lead tin telluride PbSn<sub>2</sub>Te<sub>3</sub> [#71], (010) facet, 12.7 Å film
functional: HISS+SOC
theoretical band gap: 0.59 eV

MgCdSSe(100) surface [#31], 4.2 Å film
functional: DFT-HSE06
theoretical band gap: 3.67 eV

Hf<sub>2</sub>SiGeO<sub>8</sub> [#119]
functional: DFT (LDA)
theoretical band gap: 4.74 eV

intermetallic LaRhNiAl<sub>2</sub>(100) surface [#129], 8.5 Å film
functional: BEEF-vdW
theoretical band gap: 0.00 eV

aluminum silicide Al<sub>12</sub>Si [#204], (001) facet, 11.4 Å film
functional: rev-vdW-DF2
theoretical band gap: 0.00 eV

YScCSe [#186]
functional: DFT-r2SCAN
remark: doubtful: the gap is so narrow that the bands may be crossed or inverted
theoretical band gap: 0.03 eV

SnGeTe2 [R3m]
functional: DFT (LDA)
remark: doubtful: the gap is so narrow that the bands may be crossed or inverted
theoretical band gap: 0.11 eV

intermetallic CaMg<sub>2</sub>Rh(010) surface [#62], 7.8 Å film
functional: DFT-HSE06
theoretical band gap: 0.00 eV